{"compound": "Si(100)-(2×1) with every dimer capped by one NH₂ and one H, the NH₂ groups aligned on one side of the row", "system": "S atom (in F4S, which has no bond to the surface; bonded to 4 F) of reacted SF6 (split into F4S (with no bond to the surface) and 2 × F (on Si)), adsorbate coverage of 0.85 per nm²", "method": "PBEsol ΔSCF on r2SCAN+rVV10 geometries", "remark": "not checked against measurements; other products may be lower; less sure, as electrons probably drifted into a level that the hole pulls down; a charge-transfer final state, so the main line may lie higher", "sulfur 2p3/2 core-electron binding energy shift (ΔCEBE) from S bonded to 6 F in gaseous SF₆ [eV]": -5.69}
{"compound": "O vacancy near the interface of orthorhombic HfO₂(100) on amorphous SiO₂", "system": "3.0 Å into the orthorhombic HfO2 from interface 1, total charge 0, reaction: among the atoms of the O vacancy + H2, a step that breaks Hf-H and forms Hf-H and Hf-H", "method": "r2SCAN+rVV10", "remark": "one path at one site in one model; a more direct path may be much lower; a doubtful saddle; no saddle lies above both ends; not checked against measurements", "reverse reaction barrier [eV]": 0.60}